r2SCAN+rVV10//rev-vdW-DF2 run on loss of one H atom from adsorbed Hf(NH3)Br3 to the Hf/N-terminated HfN(100) surface, leaving Hf(NH2)Br3* and H* (remark: the same calculation in rev-vdW-DF2 missed its lab check; the barrier may be too low, as DFT didn't follow the whole path) finished: activation energy (Ea) relative to the adsorbed reactant state = 0.28 eV
r2SCAN+rVV10 run on a shorted capacitor of polar (Pca21) Hf0.5Zr0.5O2 (001) between Ti-ended TiN(111) electrodes, 8 cation planes thick, ordered alloy, rock-salt TiN strained to fit the film, single domain, polarization counted from cubic fluorite, with Sn in place of all the outermost cations at its top interface, polarized away from the top interface (remark: not checked against measurements; the film became distorted at an interface) finished: mean out-of-plane polar cation–anion displacement δz in the bulk crystal = 0.29 Å
r2SCAN+rVV10 run on bare ruthenium (0001) substrate, band of the bend of CH bonded to two C and N (the higher in wavenumber of 2 such; 2 modes per cell) at the reacting site after the step SiH3(NiPr2) → SiH3* + NiPr2*, cell area 1.0 nm² (remark: not checked against measurements; the product may have lower forms) finished: IR intensity per cell with the field normal to the surface = 13 km/mol
r2SCAN-D4/SMD//B3LYP-D4 run on the aqueous cleavage of the Ti-N bond of Ti(OH)3-NH2 (a cluster model of the oxidised surface of a nitride of Ti) by HF with H3O⁺, 3 further explicit waters, etchant at 1 mol/L, its parts already together, a path on which the metal first binds the new group (remark: this method missed its lab check; includes the metal's uptake of water; the metal may hold too few waters) finished: product-complex free energy at 25 °C, referenced to the free reactants = -104.8 kJ/mol
HSE06 on r2SCAN geometries run on amorphous 4:2:3 indium-gallium-zinc oxide, In atom (neighbours O at 2.13, 2.17, 2.17, 2.18 and 2.26 Å; H at 2.13 Å; nearest metal In at 2.92 Å; 2.03 Å from the defect) at an O vacancy holding one H (charge 0; as H on metal; the missing O was bonded to 3 In; nearest metals In at 2.0 Å, In at 2.0 Å, In at 2.3 Å, Zn at 2.8 Å and Zn at 3.0 Å) (remark: a learned potential made the glass; it may ionize in a larger cell; this form is never the stable one in HSE06) finished: s-channel spin population in the atom's projector augmented-wave sphere = 0.006 electrons, atomic p spin population (PAW sphere) = 0.007 electrons, atomic d spin population ρd within the PAW radius = 0.004 electrons
r2SCAN+rVV10 run on a shorted capacitor of tetragonal (P42/nmc) ZrO2 (100) between N-ended TiN(111) electrodes, 8 cation planes thick, clamped to the polar phase's lattice, pseudocubic indices, fourfold axis in the plane along the polar phase's long axis, rock-salt TiN strained to fit the film, abrupt single-domain model (remark: not checked against measurements; an electrode reconstructed; an electrode reconstructed in the reference capacitor) finished: change in the capacitor's total energy on going from the polar film to this phase = 106 meV per formula unit, ΔE_interfaces+field relative to the polar capacitor = 0.70 J/m2
harmonic transition-state theory on optB88-vdW//rev-vdW-DF2 run on Si2H6* scission to SiH3SiH2* + H* on Si-terminated IrSi (011) (axis convention b < a < c) precovered by 5.1 F nm⁻², surface cell area 1.57 nm² (remark: the same calculation in rev-vdW-DF2 missed its lab check on clean surfaces' barriers; any barrier to entering the layer is left out) finished: log10 γ (reaction probability per gas-phase collision with the surface, no blocking by the layer, 300 °C) = 0.0
HSE06-D3(BJ)//r2SCAN+rVV10 run on Ge(100)-(2×1) surface with one OH and one H per dimer (all OH on the same side of the dimer row), etch step (*Ge)2(*GeH)Ge(OH) + HBr(g) → (*Ge)2GeBr(OH) + *GeH2 (HBr breaking the Ge-Ge dimer bond), at the Ge initially bonded to O at 1.80 Å and to Ge at 2.44, 2.45 and 2.51 Å, breaking its 2.51 Å bond, 1.28 nm² cell (remark: r2SCAN+rVV10 missed its lab check on barriers; a higher saddle may lie on the way) finished: TS energy relative to isolated reactants = 0.75 eV, ΔE‡_rev = 1.61 eV
r2SCAN ΔSCF on r2SCAN+rVV10 geometries run on fluorine-terminated m-HfO2(001) with a bridging F density of 7.6 nm⁻², surface Hf atom (bonded to 4 O and 2 F, and to O of the adsorbate; 0.9 Å below the adsorbate-free surface's top heavy atom) beside intact adsorbed hexafluoroacetylacetone (enol), θ = 0.95 nm⁻² (remark: its lab check passed, but had no case like this; one of several forms of this termination; the surface is metastable, as it has a lower form; at best metastable, as a reacted form is lower; less sure for a transition metal in a compound) finished: XPS chemical shift of Hf 4f7/2 from the substrate component = -0.08 eV, initial-state part of BE(Hf 4f7/2) − BE(substrate Hf 4f7/2) = -0.32 eV, Hf 4f7/2 core-level shift from the substrate line (final-state part only) = 0.24 eV
r2SCAN with HSE06 band edges run on Al7BN8 (Cm), interstitial Li, an ordered alloy, in the growth that favours it most, with chemical potentials relative to the elements of -0.19 eV for Li (remark: a lower state may be missing; the host itself is unstable; the chemical potentials are unsure; not checked against measurements) finished: defect formation energy at the valence band maximum (q = +1) = -1.76 eV, defect formation energy at the valence band maximum (q = 0) = 2.11 eV, defect formation energy with EF halfway between the VBM and CBM = 0.78 eV
r2SCAN+rVV10//rev-vdW-DF2 run on bond-breaking step SiH(CH3)3* → Si(CH3)3* + H* on oxygen-precovered molybdenum (110), 10.7 O nm⁻², surface cell area 1.12 nm² (remark: the same calculation in rev-vdW-DF2 missed its lab check on clean surfaces' barriers; the layer has a lower arrangement that the search missed; the barrier may be too high, as the path starts above the reactants' lowest state; the saddle has no imaginary mode on a rigid slab; the clean surface's value is doubtful; it binds differently on the clean surface) finished: coverage-induced shift of the transition-state energy from its clean-surface value, both relative to the gas phase = 0.02 eV
rev-vdW-DF2 run on AlH3(N(CH3)3) adsorbed on Al-terminated Al3Ti(110) precovered with 3.6 CH3CH(CH3)O per nm², 1.4 nm² cell (remark: the layer rearranges into a higher form than its reference, and a lower one may exist) finished: nearest-neighbour distance from adsorbate Al to surface Al = 2.58 Å, nearest-neighbour Al_ads–Ti_surf distance = 2.73 Å, nearest-neighbour H_ads–Ti_surf distance = 1.84 Å, nearest-neighbour H_ads–Al_surf distance = 1.77 Å, d(Al–N) in the adsorbate = 2.15 Å, d(C–N) in the adsorbate = 1.48 Å
HSE run on Cu2O (Pn-3m), Na on Cu's site, in its lowest form at each charge (remark: not checked against measurements) finished: formation energy change ΔE_form of the defect in charge state 0 for a -1.5% hydrostatic change in cell volume = 81 meV, formation energy change ΔE_form of the defect in charge state 0 for a +1.5% hydrostatic change in cell volume = -82 meV, ΔEf at -2% biaxial strain in the (001) plane, lowest-energy defect orientation, q = 0 = 28 meV, ΔEf at +2% biaxial strain in the (001) plane, lowest-energy defect orientation, q = 0 = -39 meV, change in defect formation energy at -1% strain under uniaxial stress along [110] for charge state 0, most favorable orientation = -5 meV, change in defect formation energy at +1% strain under uniaxial stress along [110] for charge state 0, most favorable orientation = -16 meV
r²SCAN run on Ir3Ta (Pm-3m), cleavage on the (100) plane, L12 structure, cut between atomic planes 1.95 Å apart, with Ir and Ta outermost on one side and Ir on the other finished: cleavage stress σ at an opening of 1.4 Å (unrelaxed) = 28.5 GPa, cleavage stress σ at an opening of 1.9 Å (unrelaxed) = 14.2 GPa, cleavage stress σ at an opening of 2.6 Å (unrelaxed) = 4.92 GPa, cleavage stress σ at an opening of 3.6 Å (unrelaxed) = 1.07 GPa
HSE06 on r2SCAN geometries run on an extra Pt atom in amorphous Al2O3, charge +2, Fermi level at mid-gap, mean over cells' lowest sites (remark: not checked against measurements; a learned potential made the glass) finished: E_sol vs. isolated Pt atom = -1.73 eV
r²SCAN run on ZnTe (F-43m) with Al on 1.56% of the Zn sites (2.8×10²⁰ cm⁻³), periodic array of neutral dopants, at the undoped r2SCAN+rVV10 lattice, no spin-orbit coupling (remark: not checked against measurements; the sampled k-points may miss some valleys) finished: Fermi energy measured from the bottom of the conduction band in the dopant-free host with as many added electrons and a uniform neutralizing background = 0.485 eV